Computed values

GaP (F-43m) with S on 6.25% of the P sites (1.5×10²¹ cm⁻³), periodic array of neutral dopants, at the undoped r2SCAN lattice, no spin-orbit coupling by TASK on r²SCAN geometries (remark: the same calculation in HSE06 missed its lab check) => m*$_e$,opt of the undoped host in the RBA at matched carrier density 0.399 m₀, bare plasma energy for the same number of electrons in the rigid bands of the undoped host 2.31 eV
3C-SiC (F-43m) with O on 3.12% of the C sites (1.5×10²¹ cm⁻³), periodic array of neutral dopants, at the undoped r2SCAN lattice, site symmetry 3m, no spin-orbit coupling by HSE06 on r²SCAN geometries (remark: this method missed its lab check; another form is close in energy, and other methods may prefer it) => m*$_e$,opt of the undoped host in the RBA at matched carrier density 0.402 m₀, bare plasma energy for the same number of electrons in the rigid bands of the undoped host 3.22 eV
2H-WSe$_2$ (P63/mmc) containing 2.0×10²¹ cm⁻³ substitutional Br_Se defects (6.25% of Se sites), bulk layered structure, periodically repeated neutral impurities, r2SCAN+rVV10 lattice of the pure host, spin-orbit coupling not included by HSE06 on r²SCAN+rVV10 geometries (remark: this method missed its lab check; the sampled k-points may miss some valleys) => optical effective mass for the same electron doping modelled by a uniform neutralising background instead of dopants 0.568 m₀, unscreened ħω_p (undoped host, same electron count, jellium background) 2.21 eV
BP (space group F-43m) doped with 6.7×10²⁰ cm⁻³ Ge occupying 1.56% of the B sublattice, periodically doped with neutral impurities, r2SCAN cell parameters from before doping, excluding SOC by HSE06 on r²SCAN geometries (remark: this method missed its lab check) => m*$_e$,opt of the undoped host in the RBA at matched carrier density 0.371 m₀, bare plasma energy for the same number of electrons in the rigid bands of the undoped host 1.58 eV
AlSb (space group F-43m) doped with Te to 1.1×10²¹ cm⁻³ (6.25% substitution of Sb), periodically repeated neutral impurity, at the pure host's r2SCAN+rVV10 lattice constants, SOC not included by TASK on r²SCAN geometries (remark: the same calculation in HSE06 missed its lab check) => m*$_e$,opt of the undoped host in the RBA at matched carrier density 0.425 m₀, bare plasma energy for the same number of electrons in the rigid bands of the undoped host 1.86 eV
2H-WSe2 (P63/mmc) with Sb on 6.25% of the Se sites (2.0×10²¹ cm⁻³), bulk layered crystal, periodic array of neutral dopants, at the undoped r2SCAN+rVV10 lattice, no spin-orbit coupling by r²SCAN on r²SCAN+rVV10 geometries (remark: the same calculation in HSE06 missed its lab check; the sampled k-points may miss some valleys) => optical effective mass for the same hole doping modelled by a uniform neutralising background instead of dopants 0.911 m₀, unscreened plasma energy of the undoped host at the same hole concentration with a jellium background 1.75 eV
SiGe (F-43m) with V on 1.56% of the Ge sites (3.7×10²⁰ cm⁻³), ordered alloy, periodic array of neutral dopants, at the undoped r2SCAN lattice, no spin-orbit coupling by TASK on r²SCAN geometries (remark: the same calculation in HSE06 missed its lab check) => hole optical mass from rigid-band filling of the pure host to the same carrier concentration 0.273 m₀, rigid-band unscreened plasma energy of the pristine host at equal hole density 1.36 eV
BAs (space group F-43m) doped with Ge to 1.1×10²¹ cm⁻³ (3.12% substitution of B), periodically doped with neutral impurities, r2SCAN cell parameters from before doping, excluding SOC by r2SCAN (remark: the same calculation in HSE06 missed its lab check) => m*$_e$,opt of the undoped host in the RBA at matched carrier density 0.373 m₀, bare plasma energy for the same number of electrons in the rigid bands of the undoped host 2.06 eV